gas-phase dissociation AlMe2(tBu) → AlMe2 + tBu by PBE0-D3(BJ)//ωB97X-D3(BJ) (remark: not checked against measurements) => D_0 2.73 eV
amorphous oxide with a metal composition of In:Ga:Zn = 1:3:6, O atom (bonded to 1 Ga and 2 Zn; 3.68 Å from the defect) at interstitial H (charge +1; as a hydroxyl; nearest metals Zn at 2.5 Å, Zn at 2.7 Å, In at 2.7 Å, Zn at 2.7 Å and Ga at 2.8 Å) by LAK on r²SCAN geometries (remark: such values missed their lab check; a learned potential made the glass; includes a lasting rearrangement of the glass) => ¹⁷O QCC (C_Q) 3.27 MHz
cubic SrTiO₃, boron incorporated on the oxygen sublattice (B_O) by HSE06 + a hydrogenic model with r²SCAN's band mass (remark: the host's gap is unsure) => (+/0) charge transition level above the VBM 3.33 eV, donor ionization energy (+/0) 0.00 eV
Si at the Al Σ11 (113) symmetric tilt GB with [11̄0] tilt axis (fcc), one solute per 0.93 nm² of boundary area by RPBE (remark: the same calculation in r2SCAN missed its lab check) => energy change on moving the solute from a substitutional site in bulk Al to the most stable segregation site -0.10 eV
substitutional Cl at the O site in amorphous InGaZnO₄, O site originally coordinated by Ga (1.82 Å), Zn (2.01 Å) and In (2.11 Å) by HSE06 (relaxed in HSE06) (remark: a learned potential made the glass; not checked against measurements; one site in one model) => reaction energy ΔE for V_O (charge 0) + ½Cl₂ → filled site (charge +1) with EF at the conduction band minimum (negative if favourable) -1.54 eV, reaction energy ΔE for V_O (charge +2) + ½Cl₂ → filled site (charge +1) with EF at the conduction band minimum (negative if favourable) -2.07 eV
magnesium-doped HfO₂ in the polar Pca2_1 phase, Mg on 3.12% of cation sites with compensating V_O on 1.56% of O sites, in-plane cell vectors of the polar phase's (111) plane scaled by 0% biaxial strain, own orientation of lowest energy, one special quasi-random Hf₃₁MgO₆₃ cell by r²SCAN+rVV10 => volume per cation site 33.14 Å^3, mean biaxial stress (tension positive) 0.4 GPa
wurtzite GaN, hydrogen–phosphorus defect pair (Hᵢ–P_N), lowest-energy configuration for each charge state by DD-r²SCAN (remark: not checked against measurements) => relaxation volume in charge state +1 with the Fermi level at the valence band maximum 20.2 Å^3, relaxation volume at charge +1, Fermi level at the bottom of the conduction band 26.2 Å^3, linear strain dependence of the formation energy under in-plane biaxial tension on (001), defect charge +1, Fermi level pinned at the valence band edge -389 meV/%, strain derivative of the defect formation energy for uniaxial stress along [100] (tensile strain positive), charge state +1, EF at the VBM, minimum over defect orientations -134 meV/%, max. dE_f/dε over orientations (uniaxial stress ∥ [100], tensile ε > 0, q = +1, EF = E_VBM) -130 meV/%
Al₂O₃(0001) (α phase, clean surface), ordered monolayer of the carboxylic acid C12H24O3 (R-COOH → RCOO* + H*, R = 11-hydroxyundecyl, H* on a surface anion), 3.41 molecules/nm², 2 per cell by BEEF-vdW on rev-vdW-DF2 geometries (remark: this kind of calculation missed its lab check; such changes were mostly too negative) => Φ_coated − Φ_uncoated (step in E_vac at zero band bending) -1.25 eV
single rhenium adatom on suspended monolayer PtS₂ (1T polytype) without defects by r²SCAN+rVV10 (remark: not checked against measurements; assumes that the spin changes freely) => energy barrier for passing through the monolayer from the landing site 1.73 eV, barrier to cross the sheet from its most stable binding site 1.74 eV
monoclinic (P21/c) ZrO2 with Y on 6.25% of the cation sites and compensating vacancies on 1.56% of the O sites, clamped to the polar phase's (001) plane at -2% biaxial strain, in its own lowest orientation, one quasi-random Zr30Y2O63 cell by r²SCAN+rVV10 (remark: not checked against measurements) => shortest lattice parameter of the pseudocubic cell 4.975 angstrom, intermediate pseudocubic lattice parameter 5.175 angstrom, length of the longest pseudocubic cell edge 5.396 angstrom
gas-phase electron-impact dissociative ionization WCl₂Br₃ + e⁻ → Cl⁺ + WClBr₃ + 2e⁻ by ωB97M-V//ωB97X-D3(BJ) (remark: not checked against measurements) => thermochemical threshold at 0 K 15.55 eV
CH₃CH₂OH on the (111) surface of rhodium by optB88-vdW//rev-vdW-DF2 (remark: the same calculation in rev-vdW-DF2 missed its lab check on binding energies) => harmonic Gibbs free energy of adsorption at 10 Pa and 200 °C 0.39 eV, harmonic Gibbs free energy of adsorption at 10 Pa and 300 °C 0.63 eV, harmonic Gibbs free energy of adsorption at 10 Pa and 400 °C 0.87 eV